With DFT-HSE06, we obtain for AcCa2KSe4 (#10) a calculated band gap Eg of 2.24 eV.